DFT results

## AgPtY, film, in (010) orientation,, approximately 14 Å thick, indexed in the unit cell of the ordered structure
TM results
work function: 2.68 eV

## AsCdCs<sub>2</sub>MgSb (space group I2<sub>1</sub>2<sub>1</sub>2<sub>1</sub>)
mBEEF results
calculated band gap: 0.70 eV

## NNb<sub>3</sub>Si(110) surface (space group Cmcm), film thickness 6.3 Å
optB88-vdW results
remark: doubtful: it includes the strain energy of another functional's geometry
surface energy: 2.49 J/m²

## BiCu<sub>2</sub>Pd<sub>9</sub> (space group P4/mmm), neutral Pd-site vacancy (site 3 of 4), 24-atom host supercell, chemical potentials taken from the elemental phases
rev-vdW-DF2 results
remark: doubtful: it includes the strain energy of another functional's geometry
defect formation energy: 1.20 eV

## Ag<sub>5</sub>Au<sub>6</sub>In(001) surface (space group Immm), film thickness 18.2 Å
HSE06 results
density of states within about 0.2 eV of the Fermi level: 0.241 states/eV per atom

## CsCl-type InLa, neutral La-site vacancy, 32-atom simulation cell
vdW-DF-cx results
density of states within about 0.4 eV of the Fermi level: 0.796 states/eV per atom

## IrLaZn(11-20) surface (space group P-6m2), film thickness 6.5 Å
r2SCAN+D3(BJ)-ATM+SOC results
surface energy: 1.42 J/m²

## Ba4AgIn (space group P4/mmm), (101) surface, 7.9 Å film
rev-vdW-DF2 results
density of states within about 0.2 eV of the Fermi level: 0.963 states/eV per atom

## Fe<sub>5</sub>Ni<sub>7</sub>Pt<sub>4</sub> (space group Pmmm)
PBEsol results
lattice constant a: 3.620 Å
lattice constant b: 3.651 Å
lattice constant c: 14.52 Å

## Rh<sub>5</sub>W<sub>3</sub> (space group Amm2), neutral W-site vacancy (site 2 of 3), 32-atom simulation cell
MS0 results
density of states within about 0.4 eV of the Fermi level: 0.697 states/eV per atom

## beta-W-type InNb<sub>3</sub>, substitutional Mn impurity at the Nb site, 1 out of 24
r2SCAN+rVV10 results
substitution energy: -0.03 eV

## Cd4HgZnSe6 (space group P3m1), Cu substituting for Cd (site 3 of 4), 1 in 16
LDA results
remark: doubtful
net spin moment of the cell: 0.470 μB
largest spin moment on one atom: 0.123 μB

## InGaPAs (space group P-4m2), Se substituting for P (next to 4 In), 1 in 8
HSE06 results
calculated widest gap near the Fermi level: 1.011 eV
calculated gap between filled and empty levels: 0.000 eV

## InGaSTe (space group R3m), sheet, 1 layer
r2SCAN+D3(BJ)-ATM+SOC results
remark: doubtful
ionization potential: 6.01 eV

## SSeSn (space group C2), neutral Sn-on-Se antisite defect, 36-atom host supercell, chemical potentials taken from the elemental phases
MS0 results
remark: doubtful: it includes the strain energy of another functional's geometry
defect formation energy: 1.15 eV

## florenskyite (FePTi), (001) slab, film thickness 13.4 Å
PBEsol results
calculated band gap: 0.00 eV